Simulation summary

monoclinic La6SbTe3S2(010) surface in No. 12, 13.0 Å thick film / r2SCAN+SOC (remark: doubtful: it includes the strain energy of another functional's geometry) / surface energy γ: 0.88 J m⁻²
Ca4In2O in I41/amd, (001) surface, 13.7 Å film / r2SCAN+D3(BJ) / surface energy γ: 0.94 J m⁻²
hexagonal MgYAu2(10-10) surface in No. 194, 8.0 Å thick film / HSE06 (remark: doubtful: it includes the strain energy of another functional's geometry) / surface energy γ: 1.41 J m⁻²
trigonal RuIr2Si2(10-11) surface in No. 164, 11.4 Å thick film / HSE06 (remark: doubtful: it includes the strain energy of another functional's geometry) / surface energy γ: 2.30 J m⁻²
AuAg6Zn2 in C2/m, (001) surface, 9.5 Å film / r2SCAN / surface energy γ: 1.01 J m⁻²
orthorhombic Ag3PTe4(100) surface in No. 31, 4.3 Å thick film / r2SCAN+SOC (remark: doubtful: it includes the strain energy of another functional's geometry) / surface energy γ: 0.37 J m⁻²
La3GaSi in P21/m, (010) surface, 7.3 Å film / r2SCAN (remark: doubtful: it includes the strain energy of another functional's geometry) / surface energy γ: 0.98 J m⁻²
tetragonal TiNb2Ga4(101) surface in No. 139, 4.2 Å thick film / PBEsol / surface energy γ: 1.65 J m⁻²